Ni3IrSi8 in R-3m / PBE / density of states N(E) averaged over approximately EF ± 0.4 eV: 0.264 states/eV per atom
Sn3AgAu2 in R-3c / LDA / density of states N(E) averaged over approximately EF ± 0.4 eV: 0.363 states/eV per atom
Sn2NF4Br in Pmmm / PBE / cell volume per atom: 22.4 Å^3/atom
ordered Ag2Sb0.5As0.5 in P4mm, -1.5% uniaxial strain along [100] / PET-OMat-S (machine-learned potential) / strain energy Es: 0.497 meV/atom / axial stress under uniaxial loading (tensile positive): -0.503 GPa
ordered Hf0.5Zr0.5O2 in P4/mmm / PBE / cell volume per atom: 11.0 Å^3/atom
Fe2PCl, 2D form / PBEsol / total magnetic moment per atom: 1.08 μB per atom
GeSi3O8 in Immm, at 2 GPa / MACE-MPA-0 (machine-learned potential) / minimum optical phonon frequency ω_min at the Γ point (imaginary modes negative): 212.9 1/cm
TaNb2VN4 in R3m, at 4.5 GPa / LDA / calculated band gap Eg: 0.00 eV
V2Ta3N5 in Amm2 / MACE-MPA-0 (machine-learned potential) / minimum optical phonon frequency ω_min at the Γ point (imaginary modes negative): 56.19 1/cm
MoCu2Al in F-43m / PBE / cell volume per atom: 13.9 Å^3/atom
NiAs-type CrTe, -1% uniaxial strain along [11-20] / r²SCAN / average Poisson strain: 0.415 %
Ge2ZrHfO6 in Pmm2 / MACE-MPA-0 (machine-learned potential) / minimum optical phonon frequency ω_min at the Γ point (imaginary modes negative): -216.4 1/cm